DFT results

| Formula | Symmetry | System | Theory | Remark | Result |
|---|---|---|---|---|---|
| wurtzite GaN | P63mc | Mn on Ga's site next to Sc on Ga's site, charge +1, spin 3/2, about Cs symmetry, nucleus: Ga with 4 N at 1.93 to 2.01 Å, 3.2 Å from the atom with the most spin, mean of 2 alike | r2SCAN on HSE06 geometries | - | quadrupole coupling eQVzz/h of ⁶⁹Ga 18.7 MHz; net spin on the atom (in its Voronoi cell) 0.008 electrons |
| beta-gallium oxide | - | Fe_Ga-S_O complex, charge +2, spin 5/2, on the O site with 3 Ga at a mean 1.91 Å and the Ga site with 6 O at a mean 2.00 Å, about C1 symmetry, nucleus: Ga with 4 O at 1.84 to 1.86 Å, 3.37 Å from the atom with the most spin | HSE | the sign means little, as η is near 1 | quadrupole coupling eQVzz/h of ⁶⁹Ga -14.0 MHz; field-gradient asymmetry η 0.94 |